DFT results

Formula; Symmetry; Case; Functional; Remark; ΔE_sub [eV]
Sn3Si5Ge8; R3m; As-on-Ge substitution (site 5 of 8), 1/24 substitution; PBEsol; doubtful: it relaxed to a cell whose proportions differ from the given one's by over 8%; 0.54